First-principles data

Q: What does HSE06+D3(BJ) give for magnesium metastannate in P21/m, No. 11 (biaxial ε∥ = +1.5%, (001) plane)?
A: The frequency of the lowest Γ-point optical mode (negative values denote imaginary frequencies) is 91.05 cm⁻¹.